With SCAN, we obtain for a neutral tin monovacancy (V_{Sn}) (next to 5 S and 1 Se) in a sheet of TiSn3S7Se (36-atom supercell) (remark: doubtful) an E_vac − E_CBM of 5.62 eV. With GGA-PBEsol, we obtain for a (010) slab of ordered Zr0.5Ti0.5O2 [P2_12_12] (d_slab = 10.3 Å) an E_vac − E_CBM of 3.73 eV. Calculations on a (100) slab of aluminum orthotantalate [C2/m] (d_slab = 5.8 Å) with GGA-PBEsol yield an E_vac − E_CBM of 3.32 eV. Calculations on a (001) slab of AlSc2N3 [I4/mmm] (d_slab = 6.5 Å) with GGA-PBE yield an E_vac − E_CBM of 2.23 eV. Calculations on a sheet of GaSe with HSE06@PBE yield an E_vac − E_CBM of 3.37 eV. Calculations on a neutral hafnium monovacancy (V_{Hf}) (next to 5 S and 1 Se) in a sheet of ordered HfS1.5Se0.5 (36-atom supercell) with GGA-PBEsol yield an E_vac − E_CBM of 5.04 eV. With GGA-PBE, we obtain for a (010) slab of orthorhombic zinc monoarsenide (d_slab = 11.0 Å) an E_vac − E_CBM of 3.97 eV. Calculations on a sheet of HfSSe [P3m1] (number of layers: 4) with GGA-PBE (remark: doubtful) yield an E_vac − E_CBM of 5.21 eV. Calculations on a sheet of In3GaSe3S [Pm] (2 layers) with LDA yield an E_vac − E_CBM of 4.74 eV. Calculations on a (001) slab of trirutile zinc antimonate (d_slab = 9.3 Å) with GGA-PBEsol yield an E_vac − E_CBM of 6.51 eV. Calculations on a sheet of diantimony tritelluride [R-3m] (number of layers: 3) with PBE+D3(BJ) yield an E_vac − E_CBM of 4.29 eV. With GGA-PBEsol, we obtain for the (001) surface of TiO2(B) [C2/m] (12.5 Å film) an E_vac − E_CBM of 4.38 eV. Experiment gives TiO2 (phase not stated) an electron affinity of 4.2 eV (approximate, solar cell photoanode).